DFT results

HSE06 run on boron nitride in F4̄3m, No. 216, Ni_B center, charge +1, spin 1, about Cs symmetry, nucleus: B with 4 N at 1.53 to 1.57 Å, 2.61 Å from the atom with the most spin, mean of 2 alike (remark: in a test radical the isotropic part was over 25% off the all-electron value) finished: ¹¹B Fermi contact term A_iso = -2.16 MHz, ¹¹B anisotropic hyperfine constant b (A∥ = a + 2b) = 1.41 MHz